Formula, Case, Theory, Remark, Result
amorphous In-Ga oxide (In:Ga = 1:2), "Ga atom (neighbours O at 1.79, 1.82 and 1.91 Å; nearest metal Ga at 2.91 Å; 1.79 Å from the defect) with the most spin in its sphere at an O vacancy (charge +1; the missing O was bonded to 3 Ga; nearest metals Ga at 1.6 Å, Ga at 1.8 Å, Ga at 2.1 Å, In at 3.1 Å and Ga at 3.6 Å)", HSE06 on r²SCAN geometries, a learned potential made the glass; it may ionize in a larger cell; this form is never the stable one in HSE06, l = 0 component of the spin population in the atom's PAW augmentation sphere 0.043 electrons; p-projected spin density integrated over the atomic PAW sphere 0.056 electrons; d contribution to the atomic spin moment inside the PAW sphere 0.020 electrons
amorphous In-Ga-Zn oxide (In:Ga:Zn = 1:1:2), "Ga atom (neighbours O at 1.85, 1.86, 1.87 and 1.92 Å; nearest metal Zn at 2.81 Å; 4.06 Å from the defect) at an O vacancy with one H 4.3 Å away (charge 0; as H on metal; the missing O was bonded to 2 In and 2 Zn; the metals nearest to the vacant site are Zn at 1.9 Å, In at 2.1 Å, Zn at 2.2 Å, Zn at 2.6 Å and Zn at 3.2 Å)", LAK on r²SCAN geometries, a learned potential made the glass; it may ionize in a larger cell; this form is never the stable one in HSE06, l = 0 component of the spin population in the atom's PAW augmentation sphere 0.006 electrons; p-projected spin density integrated over the atomic PAW sphere 0.005 electrons; d contribution to the atomic spin moment inside the PAW sphere 0.001 electrons
amorphous gallium zinc oxide with an atomic Ga:Zn ratio of 5:1, "Ga atom (neighbours O at 1.80, 1.83, 1.88 and 1.89 Å; nearest metal Ga at 3.07 Å; 4.41 Å from the defect) at an O vacancy with one H 2.3 Å away (charge 0; as H on metal; the missing O was bonded to 3 Ga; the metals nearest to the vacant site are Ga at 1.6 Å, Ga at 1.7 Å, Ga at 1.9 Å, Zn at 3.2 Å and Ga at 3.3 Å)", HSE06 on r²SCAN geometries, a learned potential made the glass; this form is never the stable one in HSE06, l = 0 component of the spin population in the atom's PAW augmentation sphere 0.010 electrons; p-projected spin density integrated over the atomic PAW sphere 0.011 electrons; d contribution to the atomic spin moment inside the PAW sphere 0.002 electrons
a-InGaZnO (In:Ga:Zn = 3:2:1), "O atom (neighbours Ga at 1.82 Å (which has 4 O), In at 2.15 Å (4 O), Zn at 2.16 Å (5 O), Zn at 2.28 Å (4 O); 2.67 Å from the defect) at an O vacancy with one H 2.8 Å away (charge 0; as H on metal; the missing O was bonded to 1 In, 1 Ga and 2 Zn; the metals nearest to the vacant site are Ga at 2.0 Å, In at 2.0 Å, Zn at 2.2 Å, Zn at 2.5 Å and In at 3.6 Å)", LAK on r²SCAN geometries, a learned potential made the glass; it may ionize in a larger cell; this form is never the stable one in HSE06, l = 0 component of the spin population in the atom's PAW augmentation sphere 0.004 electrons; p-projected spin density integrated over the atomic PAW sphere 0.041 electrons
amorphous Ga2O3, "O atom (neighbours Ga at 1.84 Å (which has 4 O), Ga at 1.85 Å (4 O), Ga at 2.09 Å (4 O); 2.84 Å from the defect) at an O vacancy with one H 2.5 Å away (charge 0; as H on metal; the missing O was bonded to 3 Ga; the metals nearest to the vacant site are Ga at 1.8 Å, Ga at 1.8 Å, Ga at 2.5 Å, Ga at 3.1 Å and Ga at 3.4 Å)", r²SCAN, a learned potential made the glass; this form is never the stable one in HSE06, l = 0 component of the spin population in the atom's PAW augmentation sphere 0.010 electrons; p-projected spin density integrated over the atomic PAW sphere 0.053 electrons
amorphous In-Ga-Zn oxide (In:Ga:Zn = 1:4:1), "H atom (neighbours Ga at 1.67 Å (which has 3 O), Ga at 2.16 Å (3 O); nearest O at 2.35 and 2.43 Å) at an O vacancy with one H 2.2 Å away (charge 0; as H on metal; the missing O was bonded to 3 Ga; the metals nearest to the vacant site are Ga at 1.6 Å, Ga at 1.7 Å, Ga at 2.4 Å, Ga at 3.7 Å and Ga at 3.7 Å)", LAK on r²SCAN geometries, a learned potential made the glass; this form is never the stable one in HSE06, l = 0 component of the spin population in the atom's PAW augmentation sphere 0.152 electrons
a-InGaZnO (In:Ga:Zn = 2:1:3), "In atom (neighbours O at 2.09, 2.20, 2.24, 2.27 and 2.31 Å; nearest metal Zn at 2.96 Å; 1.83 Å from the defect) at an O vacancy with one H 2.1 Å away (charge 0; as H on metal; the missing O was bonded to 2 In, 1 Ga and 1 Zn; the metals nearest to the vacant site are In at 1.7 Å, In at 1.8 Å, Ga at 2.5 Å, Zn at 2.6 Å and Zn at 3.2 Å)", r²SCAN, a learned potential made the glass; this form is never the stable one in HSE06, l = 0 component of the spin population in the atom's PAW augmentation sphere 0.048 electrons; p-projected spin density integrated over the atomic PAW sphere 0.047 electrons; d contribution to the atomic spin moment inside the PAW sphere 0.017 electrons
amorphous In-Ga-Zn oxide (In:Ga:Zn = 4:1:1), "H atom (neighbours Ga at 1.79 Å (which has 4 O), In at 1.84 Å (5 O); nearest O at 2.47 and 2.49 Å) at an O vacancy with one H 4.2 Å away (charge 0; as H on metal; the missing O was bonded to 1 In and 2 Ga; the metals nearest to the vacant site are In at 1.9 Å, Zn at 2.0 Å, In at 2.4 Å, In at 2.5 Å and Ga at 3.4 Å)", HSE06 on r²SCAN geometries, a learned potential made the glass; the structure isn't a minimum in HSE06; this form is never the stable one in HSE06, l = 0 component of the spin population in the atom's PAW augmentation sphere 0.002 electrons
amorphous indium gallium oxide with an atomic In:Ga ratio of 1:1, "In atom (neighbours O at 2.01, 2.06, 2.09, 2.27 and 2.54 Å; nearest metal Ga at 3.30 Å; 3.92 Å from the defect) at an O vacancy with one H 3.2 Å away (charge 0; as H on metal; the missing O was bonded to 1 In and 2 Ga; the metals nearest to the vacant site are In at 1.6 Å, Ga at 2.0 Å, Ga at 2.7 Å, Ga at 3.5 Å and In at 3.7 Å)", LAK on r²SCAN geometries, a learned potential made the glass; this form is never the stable one in HSE06, l = 0 component of the spin population in the atom's PAW augmentation sphere 0.002 electrons; p-projected spin density integrated over the atomic PAW sphere 0.001 electrons; d contribution to the atomic spin moment inside the PAW sphere 0.001 electrons